Simulation summary

Ni4FeHf (F-43m) by r²SCAN → interband ε2 (3 eV) 16, interband ε2 (5 eV) 7.4
Mo2TaZr (Imm2) by r²SCAN → interband ε2 (0.5 eV) 89, interband ε2 (0.75 eV) 51, interband ε2 (1 eV) 37, interband ε2 (1.25 eV) 31, interband ε2 (1.5 eV) 30, interband ε2 (2 eV) 27
Al8Sc3Y (P3m1) by r²SCAN → interband ε2 (3 eV) 19, interband ε2 (5 eV) 8.8
MnMo2WB4 (Amm2) by r²SCAN → interband ε2 (3 eV) 15, interband ε2 (5 eV) 13
IrNiLaGe2 (I-4m2) by r²SCAN → interband ε2 (0.5 eV) 46, interband ε2 (0.75 eV) 35, interband ε2 (1 eV) 25, interband ε2 (1.25 eV) 18, interband ε2 (1.5 eV) 13, interband ε2 (2 eV) 15
Au3AgPt (C2/c) by r²SCAN → interband ε2 (3 eV) 9.8, interband ε2 (5 eV) 4.9
SnGa3Zn4La2 (P-4m2) by r²SCAN → interband ε2 (0.5 eV) 70, interband ε2 (0.75 eV) 45, interband ε2 (1 eV) 30, interband ε2 (1.25 eV) 27, interband ε2 (1.5 eV) 26, interband ε2 (2 eV) 27
Sn2AgCa8 (C2/m) by r²SCAN → interband ε2 (0.5 eV) 34, interband ε2 (0.75 eV) 30, interband ε2 (1 eV) 27, interband ε2 (1.25 eV) 22, interband ε2 (1.5 eV) 15, interband ε2 (2 eV) 13
Al4RuSc2Ge2 (I4/mmm) by r²SCAN → interband ε2 (0.5 eV) 40, interband ε2 (0.75 eV) 26, interband ε2 (1 eV) 26, interband ε2 (1.25 eV) 18, interband ε2 (1.5 eV) 17, interband ε2 (2 eV) 15
Pd2ErSi2 (I4/mmm) by r²SCAN → interband ε2 (3 eV) 7.5, interband ε2 (5 eV) 7.4
Mn7SmO12 (Im-3) by r2SCAN+U → interband ε2 (0.5 eV) 17, interband ε2 (0.75 eV) 14, interband ε2 (1 eV) 10, interband ε2 (1.25 eV) 5.4, interband ε2 (1.5 eV) 3.3, interband ε2 (2 eV) 1.2
Ga4NiLu (Cmcm) by r²SCAN → interband ε2 (0.5 eV) 69, interband ε2 (0.75 eV) 55, interband ε2 (1 eV) 38, interband ε2 (1.25 eV) 33, interband ε2 (1.5 eV) 35, interband ε2 (2 eV) 29
MoCdTl2F6 (Fm-3m) by r2SCAN+U → interband ε2 (0.5 eV) 0.00, interband ε2 (0.75 eV) 1.0, interband ε2 (1 eV) 14, interband ε2 (1.25 eV) 3.5, interband ε2 (1.5 eV) 1.4, interband ε2 (2 eV) 1.8
InRh5Sc2 (Pbam) by r²SCAN → interband ε2 (0.5 eV) 104, interband ε2 (0.75 eV) 65, interband ε2 (1 eV) 44, interband ε2 (1.25 eV) 25, interband ε2 (1.5 eV) 20, interband ε2 (2 eV) 21
Ni2LaP2 (P4/nmm) by r²SCAN → interband ε2 (3 eV) 11, interband ε2 (5 eV) 11
GaRuMnMg (F-43m) by r²SCAN → interband ε2 (0.5 eV) 18, interband ε2 (0.75 eV) 20, interband ε2 (1 eV) 32, interband ε2 (1.25 eV) 29, interband ε2 (1.5 eV) 24, interband ε2 (2 eV) 22
MgNbPtCu (F-43m) by r²SCAN → interband ε2 (3 eV) 9.9, interband ε2 (5 eV) 9.4
Ga2Cu3Sc (P63/mmc) by r²SCAN → interband ε2 (3 eV) 11, interband ε2 (5 eV) 8.7
Zr5Sc (P-62m) by r²SCAN → interband ε2 (3 eV) 16, interband ε2 (5 eV) 7.6
SnY2Se (R-3m) by r2SCAN+rVV10 → interband ε2 (0.5 eV) 20, interband ε2 (0.75 eV) 14, interband ε2 (1 eV) 14, interband ε2 (1.25 eV) 14, interband ε2 (1.5 eV) 11, interband ε2 (2 eV) 13
Os2NpSi2 (I4/mmm) by r²SCAN → interband ε2 (3 eV) 13, interband ε2 (5 eV) 9.7
La6CoRu (R-3) by r²SCAN → interband ε2 (3 eV) 14, interband ε2 (5 eV) 4.5
HfTi2Al (Cmcm) by r²SCAN → interband ε2 (3 eV) 16, interband ε2 (5 eV) 7.4
SrInSn4 (F-43m) by r²SCAN → interband ε2 (0.5 eV) 225, interband ε2 (0.75 eV) 140, interband ε2 (1 eV) 66, interband ε2 (1.25 eV) 40, interband ε2 (1.5 eV) 34, interband ε2 (2 eV) 21
Ca2Pd2Bi3 (C2/m) by r2SCAN+rVV10 → interband ε2 (0.5 eV) 55, interband ε2 (0.75 eV) 46, interband ε2 (1 eV) 33, interband ε2 (1.25 eV) 27, interband ε2 (1.5 eV) 23, interband ε2 (2 eV) 17
Sn3SeS2 (C2/c) by r2SCAN+rVV10 → interband ε2 (0.5 eV) 18, interband ε2 (0.75 eV) 15, interband ε2 (1 eV) 17, interband ε2 (1.25 eV) 20, interband ε2 (1.5 eV) 23, interband ε2 (2 eV) 32
Zn4Ir3 (P63/m) by r²SCAN → interband ε2 (3 eV) 16, interband ε2 (5 eV) 8.4
Sn2Y (Cmcm) by r²SCAN → interband ε2 (3 eV) 14, interband ε2 (5 eV) 7.7
RuMgGe4 (I4/mcm) by r²SCAN → interband ε2 (0.5 eV) 14, interband ε2 (0.75 eV) 18, interband ε2 (1 eV) 19, interband ε2 (1.25 eV) 27, interband ε2 (1.5 eV) 27, interband ε2 (2 eV) 25
Ru3NbTa2 (P4/mmm) by r²SCAN → interband ε2 (3 eV) 28, interband ε2 (5 eV) 16
Ba2CaPt7Al2 (R-3m) by r²SCAN → interband ε2 (3 eV) 9.8, interband ε2 (5 eV) 6.2
Pd6Hf5Mg (Immm) by r²SCAN → interband ε2 (0.5 eV) 107, interband ε2 (0.75 eV) 54, interband ε2 (1 eV) 33, interband ε2 (1.25 eV) 20, interband ε2 (1.5 eV) 14, interband ε2 (2 eV) 8.6